DFT results

ωB97M-V//ωB97X-D3(BJ) gives the gas-phase dissociation SiCl2(NMe3)⁺ → SiCl2⁺ + NMe3 (remark: not checked against measurements) a dissociation energy at 0 K of 3.36 eV.
ωB97M-V//ωB97X-D3(BJ) predicts that the gas-phase dissociation WCp(CO)(NO)⁺ → WCp(CO)⁺ + NO (remark: not checked against measurements; far from the other functionals; the double hybrid and the other functionals disagree) has a dissociation energy at 0 K of 3.11 eV.
ωB97M-V//ωB97X-D3(BJ) predicts that formation of the Cl⁺ fragment ion from gaseous GeClI3⁺ by neutral loss of GeI3 (remark: not checked against measurements) has a dissociation energy at 0 K of 7.14 eV.
ωB97M-V//ωB97X-D3(BJ) gives the gas-phase dissociation Zn(OAc)⁻ (rearranged) → Zn + OAc⁻ (remark: not checked against measurements) a dissociation energy at 0 K of 0.66 eV.
ωB97M-V//ωB97X-D3(BJ) gives the gas-phase fragmentation of the CuCl anion to Cl⁻ and neutral Cu (remark: not checked against measurements) a dissociation energy at 0 K of 1.49 eV.
ωB97M-V//ωB97X-D3(BJ) predicts that the gas-phase dissociation ZnCl(acac)⁺ → ZnCl + acac⁺ (rearranged) (acac: acetylacetonato) (remark: not checked against measurements) has a dissociation energy at 0 K of 3.67 eV.
ωB97M-V//ωB97X-D3(BJ) gives gas-phase cleavage of the parent ion RhOF⁺ into the fragment ion RhO⁺ and atomic F (remark: not checked against measurements) a dissociation energy at 0 K of 2.40 eV.
ωB97M-V//ωB97X-D3(BJ) gives the gas-phase dissociation RhMe2⁻ → RhMe + CH3⁻ (remark: not checked against measurements; a ground state's spin is unsure) a dissociation energy at 0 K of 3.10 eV.
ωB97M-V//ωB97X-D3(BJ) gives the gas-phase dissociation AlMe2(SiMe3)⁺ → AlMe2 + SiMe3⁺ (remark: not checked against measurements) a dissociation energy at 0 K of 1.57 eV.
ωB97M-V//ωB97X-D3(BJ) gives the gas-phase fragmentation of the rearranged SeS2⁺ cation to SeS⁺ and atomic sulfur (remark: not checked against measurements) a dissociation energy at 0 K of 2.93 eV.
ωB97M-V//ωB97X-D3(BJ) gives gas-phase cleavage of the parent ion SFCl⁺ into the fragment ion SF⁺ and atomic Cl (remark: not checked against measurements) a dissociation energy at 0 K of 3.35 eV.
ωB97M-V//ωB97X-D3(BJ) predicts that the gas-phase dissociation SiF2(NEtMe)⁺ → SiF2⁺ + NEtMe (remark: not checked against measurements) has a dissociation energy at 0 K of 5.70 eV.